r2SCAN+rVV10 run on Ge3Te2Se (P-3m1) finished: B/G = 1.21, longitudinal wave speed c_L = 4.46 km/s, shear-wave speed c_s = 2.80 km/s, average elastic wave velocity v_m = 3.08 km/s, Debye temperature T_D = 315 K, minimum lattice thermal conductivity = 0.66 W m-1 K-1
HSE06 hybrid DFT run on K3In2I5 (C2/m) finished: theoretical band-gap energy = 3.0 eV
HSE06 hybrid DFT run on BiCoTeO6 (P-31c) finished: theoretical band-gap energy = 3.2 eV
r2SCAN meta-GGA run on CuSeO3·2H2O (P212121) finished: shear modulus = 17.8 GPa, Young's modulus E = 47.6 GPa, Poisson's ratio ν = 0.34, calculated density = 3.37 g/cm^3, K = 47.2 GPa, Ranganathan–Ostoja-Starzewski anisotropy index = 1.2; vs expt.: density 3.31 g/cm³ (chalcomenite)
r2SCAN meta-GGA run on Ti2Ni2Ir2GaAl (P-4m2) finished: Ti 3d contribution to N(E_F) in states per eV per Ti atom = 0.45, Ni 3d contribution to N(E_F) in states per eV per Ni atom = 0.46, Ir 5d contribution to N(E_F) in states per eV per Ir atom = 0.18, Ga 4s contribution to N(E_F) in states per eV per Ga atom = 0.007, Ga 4p contribution to N(E_F) in states per eV per Ga atom = 0.12, Al 3p contribution to N(E_F) in states per eV per Al atom = 0.16
r2SCAN meta-GGA run on Y2ScSe3 (Immm) finished: formation energy from the elements = -1.9 eV atom⁻¹
r2SCAN meta-GGA run on Sr3Pt7Zn2 (R-3m) finished: imaginary part of the interband dielectric function at 0.5 eV = 59, imaginary part of the interband dielectric function at 0.75 eV = 41, imaginary part of the interband dielectric function at 1 eV = 34, imaginary part of the interband dielectric function at 1.25 eV = 29, imaginary part of the interband dielectric function at 1.5 eV = 34, imaginary part of the interband dielectric function at 2 eV = 22
r2SCAN shifted to the HSE06 gap run on Sr2Ag(AsO4)2 (C2/m) finished: n(0) = 1.85, clamped-ion dielectric permittivity ε(∞) = 3.43, refractive index at 589 nm = 2.14, zero-frequency electronic birefringence Δn(0) = 0.296, Δn at 589 nm = 0.908, absorption threshold for vertical transitions at α = 1 μm⁻¹ = 2.36 eV
r2SCAN meta-GGA run on BaRhIrSi2 (I-4m2), Mössbauer hyperfine parameters of 193Ir finished: δ(Ir) relative to metallic Ir = 0.12 mm/s
r2SCAN+rVV10 shifted to the HSE06 gap run on CsLuMnS3 (Cmcm) finished: n(0) = 2.18, clamped-ion dielectric permittivity ε(∞) = 4.75, refractive index at 589 nm = 2.28, zero-frequency electronic birefringence Δn(0) = 0.168, Δn at 589 nm = 0.223, Abbe coefficient = 15
HSE06 hybrid DFT run on Cs2GaVBr6 (Fm-3m) finished: theoretical direct band gap = 1.73 eV
r2SCAN meta-GGA run on Ba3In5 (Cmcm) finished: 11 component of the elastic stiffness tensor in Voigt notation = 60.1 GPa, 12 component of the elastic stiffness tensor in Voigt notation = 21.2 GPa, 13 component of the elastic stiffness tensor in Voigt notation = 20.4 GPa, 22 component of the elastic stiffness tensor in Voigt notation = 58.7 GPa, 23 component of the elastic stiffness tensor in Voigt notation = 13.1 GPa, 33 component of the elastic stiffness tensor in Voigt notation = 60.3 GPa
r2SCAN meta-GGA run on Mg2Ag9Sn (P4/mmm) finished: 11 component of the elastic stiffness tensor in Voigt notation = 107 GPa, 12 component of the elastic stiffness tensor in Voigt notation = 78.4 GPa, 13 component of the elastic stiffness tensor in Voigt notation = 80.9 GPa, 33 component of the elastic stiffness tensor in Voigt notation = 102 GPa, 44 component of the elastic stiffness tensor in Voigt notation = 47.5 GPa, 66 component of the elastic stiffness tensor in Voigt notation = 38.2 GPa
r2SCAN+U+rVV10 run on TlCuNpBr6 (P-31c) finished: per-atom electron population of the occupied Np(5f) states = 3.9, centre of gravity of the occupied Np 5f states with respect to the top of the valence band = -1.42 eV, per-atom electron population of the occupied Br(4p) states = 5.3, centre of gravity of the occupied Br 4p states with respect to the top of the valence band = -2.70 eV
r2SCAN+U run on NpVF6 (Fm-3m) finished: formation energy from the elements = -3.6 eV atom⁻¹
HSE06 hybrid DFT run on Fr3CmSb2O6 (P-3m1) finished: theoretical band-gap energy = 3.6 eV
r2SCAN+rVV10 run on C15H12N6O3Zn (P-1) finished: mean Bader effective charge Q_B of Zn = 1.44 e, mean Bader effective charge Q_B of C = 0.53 e, mean Bader effective charge Q_B of O = -1.19 e, mean Bader effective charge Q_B of N = -1.35 e, mean Bader effective charge Q_B of H = 0.19 e
r2SCAN meta-GGA run on Sc4RhTe (Pnma) finished: electric field gradient (EFG) V_zz at rhodium nuclei = 9.81 ×10²¹ V/m², electric field gradient asymmetry η at the rhodium nucleus = 0.19, electric field gradient (EFG) V_zz at tellurium nuclei = -8.24 ×10²¹ V/m², electric field gradient asymmetry η at the tellurium nucleus = 0.62
HSE06 hybrid DFT run on K2MoBrCl6 (P1) finished: largest sphere-integrated Mo moment magnitude = 1.29 μ_B, largest sphere-integrated Br moment magnitude = 0.51 μ_B, largest sphere-integrated Cl moment magnitude = 0.19 μ_B
r2SCAN meta-GGA run on CaCu2Al3 (Cmcm) finished: CIE L* = 82, colour parameter a* = 0.00, colour coordinate b* = -3, metric chroma C*_ab = 3
r2SCAN meta-GGA run on Ta2V4Ga3C3 (C2/c) finished: plasma frequency = 3.16 eV, rms electron group velocity at E_F = 2.91 ×10⁵ m/s, resistivity–mean free path product (ρλ) = 15.6 ×10⁻¹⁶ Ω m², ħω_p,min = 1.85 eV, ω_p,max = 3.67 eV, ρλ product along the best axis = 12.0 ×10⁻¹⁶ Ω m²
r2SCAN meta-GGA run on SrIn2Sn6 (Cmmm) finished: average volume of strontium atoms by Bader partitioning = 19.7 Å3, average volume of indium atoms by Bader partitioning = 26.3 Å3, average volume of tin atoms by Bader partitioning = 30.6 Å3
r2SCAN meta-GGA run on Ca2ZnAsP (Cmc21) finished: 44 component of the elastic stiffness tensor in Voigt notation = 33.6 GPa, 55 component of the elastic stiffness tensor in Voigt notation = 44.2 GPa, 66 component of the elastic stiffness tensor in Voigt notation = 43.3 GPa
r2SCAN meta-GGA run on BaMnCuAs2 (I-4m2) finished: average volume of barium atoms by Bader partitioning = 26.9 Å3, average volume of manganese atoms by Bader partitioning = 13.3 Å3, average volume of copper atoms by Bader partitioning = 14.8 Å3, average volume of arsenic atoms by Bader partitioning = 27.8 Å3